Compound & Space group & System & Theory & Result \\
\hline
Ti$_{4}$CoPd & P4/mmm & - & MACE-MPA-0 (machine-learned potential) & wavenumber of the lowest-lying optical phonon at the Brillouin zone centre (negative if imaginary) 94.45 1/cm \\
CdLa$_{3}$O & Pm$\bar{3}$m & +1% [110] uniaxial strain & optB88-vdW & wavenumber of the lowest-lying optical phonon at the Brillouin zone centre (negative if imaginary) 73.43 1/cm \\
Ag$_{2}$SbOF$_{5}$ & Imm2 & - & r²SCAN & wavenumber of the lowest-lying optical phonon at the Brillouin zone centre (negative if imaginary) -39.09 1/cm; mean clamped-ion dielectric constant 2.376; zero-frequency electronic refractive index (directional average) 1.542 \\
K$_{4}$H$_{2}$ClBr & P2/m & - & r²SCAN+D3(BJ) & wavenumber of the lowest-lying optical phonon at the Brillouin zone centre (negative if imaginary) 56.43 1/cm; mean clamped-ion dielectric constant 2.480; zero-frequency electronic refractive index (directional average) 1.575 \\
KBaAgVSe$_{4}$ & I$\bar{4}$ & - & GGA-PBEsol & wavenumber of the lowest-lying optical phonon at the Brillouin zone centre (negative if imaginary) 26.77 1/cm \\
Tl$_{2}$ZrCl$_{4}$IBr & Cm & - & r²SCAN & wavenumber of the lowest-lying optical phonon at the Brillouin zone centre (negative if imaginary) 23.39 1/cm; mean clamped-ion dielectric constant 3.965; zero-frequency electronic refractive index (directional average) 1.991 \\
ZrCl$_{4}$ & I$\bar{4}$2m & - & HSE06+D3 & wavenumber of the lowest-lying optical phonon at the Brillouin zone centre (negative if imaginary) 50.99 1/cm \\
MnAu$_{2}$Ga & Fm$\bar{3}$m & cell parameters taken from MnCu$_{2}$Ga & r²SCAN & wavenumber of the lowest-lying optical phonon at the Brillouin zone centre (negative if imaginary) 146.0 1/cm \\
Y$_{3}$LuB$_{4}$ & Cm & +1.6% isotropic strain within the (001) plane & GGA-PBEsol & wavenumber of the lowest-lying optical phonon at the Brillouin zone centre (negative if imaginary) 116.0 1/cm \\
Zr$_{4}$RuCu & Cmmm & - & r²SCAN & wavenumber of the lowest-lying optical phonon at the Brillouin zone centre (negative if imaginary) 99.29 1/cm \\
OsNi$_{5}$ & Cmmm & - & GGA-PBEsol & wavenumber of the lowest-lying optical phonon at the Brillouin zone centre (negative if imaginary) 162.6 1/cm \\
ordered HgS$_{0.4}$Se$_{0.2}$Te$_{0.4}$ & R3m & - & PET-OMat-S (machine-learned potential) & wavenumber of the lowest-lying optical phonon at the Brillouin zone centre (negative if imaginary) 17.71 1/cm \\
MgCdInBi & Pmmm & -2.4% uniaxial strain along [001], other dimensions held & vdW-DF-C09 & wavenumber of the lowest-lying optical phonon at the Brillouin zone centre (negative if imaginary) 34.47 1/cm \\
Ca4AsSeSCl & I-4m2 & +0.5% uniaxial strain along [100] & r²SCAN & wavenumber of the lowest-lying optical phonon at the Brillouin zone centre (negative if imaginary) 94.23 1/cm; mean clamped-ion dielectric constant 5.245; zero-frequency electronic refractive index (directional average) 2.290 \\
NiGaSn & F$\bar{4}$3m & - & SevenNet-l3i5 (machine-learned potential) & wavenumber of the lowest-lying optical phonon at the Brillouin zone centre (negative if imaginary) 125.5 1/cm \\
V$_{4}$PdZn & P4/mmm & cell parameters taken from V$_{4}$NiZn & HSE06 & wavenumber of the lowest-lying optical phonon at the Brillouin zone centre (negative if imaginary) 71.95 1/cm \\